DFT results

Ga2AlInO6 [R3] | PBE (remark: doubtful: it includes the strain energy of another functional's geometry) | energy of mixing from GaAlO3 and GaInO3 in the R32 structure: 5.491 meV/atom